Calculated properties

When GaZn$_{2}$AlNi$_{3}$ (C2/m) (-2.4% equibiaxial strain in (010)) is calculated with r2SCAN meta-GGA, the average DOS within approximately ±0.2 eV of the Fermi level is 0.456 states/eV per atom, the strain energy is 14.30 meV/atom and the mean biaxial stress (tension positive) is -7.576 GPa.
When CrCs$_{2}$ClBr$_{5}$ (I4mm) is calculated with LAK, the average DOS within approximately ±0.2 eV of the Fermi level is 0.814 states/eV per atom, the DOS spin polarization near E$_{F}$ is 69.26 % and the largest single-site spin moment (m$_{max}$) is 2.900 μ_B.
When PtHf$_{3}$ (Cmcm) is calculated with HSE06 hybrid DFT, the average DOS within approximately ±0.2 eV of the Fermi level is 0.742 states/eV per atom.
We ran r2SCAN meta-GGA on Al$_{6}$MnGe$_{2}$ (P-62m) and found that its average DOS within approximately ±0.2 eV of the Fermi level is 0.291 states/eV per atom.